Computed values

Within HSE, Sc_i in diamond cubic Si (charge 0, spin 3/2, about Td symmetry, nucleus: Si with 4 Si at 2.35 to 2.36 Å, 5.96 Å from the atom with the most spin, mean of 12 alike) (remark: the ground state is unsure; sensitive to the k-mesh) is found to have a ∫(ρ↑ − ρ↓) dV over the atom's Voronoi cell of 0.008 electrons, a l = 0 projected spin population in the atom's PAW sphere of 0.002 electrons and a p-orbital spin population in the atom's PAW sphere of 0.001 electrons.